Computed values

- trirutile-type MgBi₂O₆, uniaxially strained by +3% along [110]: B3PW91 computed Eg^dir 1.260 eV; vs observed: unstrained MgBi2O6 (trirutile, P42/mnm): band gap 1.61 eV